First-principles data

Ni substituting for Ti (Ni_Ti) in rutile titanium dioxide (charge -1, spin 1/2, about C2h symmetry, nucleus: Ti with 6 O at 1.86 to 2.01 Å, 3.53 Å from the atom with the most spin, mean of 4 alike) was studied in HSE06 (remark: hardly checked against measurements for such a metal), where its isotropic ⁴⁷Ti hyperfine coupling a equals 0.40 MHz and its axial ⁴⁷Ti hyperfine coupling b (A∥ = a + 2b) equals 0.29 MHz.
The Ti–Zr complex (Ti_Hf–Zr_Hf) in m-hafnium oxide (charge -2, spin 1, about C1 symmetry, nucleus: Ti with 7 O at 2.14 to 2.34 Å, part of the defect and with the most spin) was studied in DD-PBE0 on HSE06 geometries (remark: transition-metal guests' couplings missed their lab check; much of the isotropic part may be the PAW potential's error; the orbital term is left out, and may be large), where its isotropic ⁴⁷Ti hyperfine coupling a equals 39.2 MHz.
Within DD-PBE0 on HSE06 geometries, Mo substituting for Ti (Mo_Ti) in tetragonal strontium titanate (I4/mcm, no. 140) (charge -1, spin 3/2, about C4h symmetry, nucleus: Ti with 6 O at 1.88 to 1.99 Å, 3.9 Å from the atom with the most spin, mean of 6 alike) (remark: hardly checked against measurements for such a metal; much of the isotropic part may be the PAW potential's error; some of the distortion may be the host's own; the orbital term is left out, and may be large) is found to have an isotropic ⁴⁷Ti hyperfine coupling a of 1.82 MHz.
The F–Ti complex (F_O–Ti_Zr) in m-zirconia (charge 0, spin 1/2, on the O site with 3 Zr at a mean 2.09 Å, about C1 symmetry, nucleus: Ti with 6 O at 2.03 to 2.27 Å and 1 F at 2.14 Å, part of the defect and with the most spin) was studied in PBEsol on HSE06 geometries (remark: transition-metal guests' couplings missed their lab check; much of the isotropic part may be the PAW potential's error; the orbital term is left out, and may be large), where its isotropic ⁴⁷Ti hyperfine coupling a equals 33.7 MHz.
Ti on Ge's site in α-quartz GeO2 (P3121) (charge +1, spin 1/2, about C1 symmetry, nucleus: Ti with 4 O at 1.76 to 1.99 Å, part of the defect, 1.99 Å from the atom with the most spin) was studied in PBEsol on HSE06 geometries (remark: transition-metal guests' couplings missed their lab check; a lower, rearranged state exists; much of the isotropic part may be the PAW potential's error; the orbital term is left out, and may be large), where its isotropic ⁴⁷Ti hyperfine coupling a equals 4.50 MHz.
Cl on C's site next to Ti on Si's site in 4H-SiC (P63mc) (4H polytype, charge +1, spin 1, on the quasi-cubic site of C and the quasi-cubic site of Si, about Cs symmetry, nucleus: Ti with 4 C at 1.96 to 2.38 Å, 1 Cl at 2.41 Å and 1 Si at 2.63 Å, part of the defect and with the most spin) was studied in r2SCAN on HSE06 geometries (remark: transition-metal guests' couplings missed their lab check; the ground state is unsure; much of the isotropic part may be the PAW potential's error; the orbital term is left out, and may be large; in a test radical the isotropic part was over 25% off the all-electron value), where its isotropic ⁴⁷Ti hyperfine coupling a equals 11.2 MHz.
Within HSE06, the Sc–Ti complex (Sc_Mg–Ti_Mg) in periclase (magnesium oxide) (charge 0, spin 3/2, about C2v symmetry, nucleus: Ti with 6 O at 2.17 to 2.23 Å, part of the defect and with the most spin) (remark: transition-metal guests' couplings missed their lab check; much of the isotropic part may be the PAW potential's error; the orbital term is left out, and may be large) is found to have an isotropic ⁴⁷Ti hyperfine coupling a of 24.6 MHz.
Within DD-PBE0 on HSE06 geometries, the C–Ti complex (C_Si–Ti_Si) in β-silicon nitride (P63/m, no. 176) (charge -1, spin 1/2, about Cs symmetry, nucleus: Ti with 5 N at 1.93 to 2.42 Å, part of the defect and with the most spin) (remark: transition-metal guests' couplings missed their lab check; much of the isotropic part may be the PAW potential's error; the orbital term is left out, and may be large) is found to have an isotropic ⁴⁷Ti hyperfine coupling a of 37.8 MHz.
Within r2SCAN on HSE06 geometries, the N–Ti complex (N_O–Ti_Hf) in hafnon (hafnium silicate) (charge 0, spin 1/2, about Cs symmetry, nucleus: Ti with 7 O at 2.01 to 2.27 Å and 1 N at 2.06 Å, part of the defect, 2.06 Å from the atom with the most spin) (remark: transition-metal guests' couplings missed their lab check; in a test radical the isotropic part was over 25% off the all-electron value) is found to have an isotropic ⁴⁷Ti hyperfine coupling a of 6.87 MHz and an axial ⁴⁷Ti hyperfine coupling b (A∥ = a + 2b) of -0.38 MHz.
The N–Ti complex (N_O–Ti_In) in c-indium oxide (charge +3, spin 1/2, on the In site with 6 O at a mean 2.19 Å, about C1 symmetry, nucleus: Ti with 5 O at 1.94 to 2.00 Å and 1 N at 1.97 Å, part of the defect, 1.97 Å from the atom with the most spin) was studied in HSE06 (remark: transition-metal guests' couplings missed their lab check), where its isotropic ⁴⁷Ti hyperfine coupling a equals 3.46 MHz and its axial ⁴⁷Ti hyperfine coupling b (A∥ = a + 2b) equals 0.36 MHz.
Within DD-PBE0 on HSE06 geometries, the Sc–Ti complex (Sc_Hf–Ti_Hf) in HfZrO4 (HZO) (Pc, no. 7) (polar orthorhombic phase, Hf and Zr in alternate (001) planes, charge 0, spin 1/2, about C1 symmetry, nucleus: Ti with 7 O at 1.86 to 2.34 Å, part of the defect, 2.16 Å from the atom with the most spin) (remark: transition-metal guests' couplings missed their lab check; a lower, rearranged state exists; much of the isotropic part may be the PAW potential's error; the orbital term is left out, and may be large) is found to have an isotropic ⁴⁷Ti hyperfine coupling a of 2.67 MHz.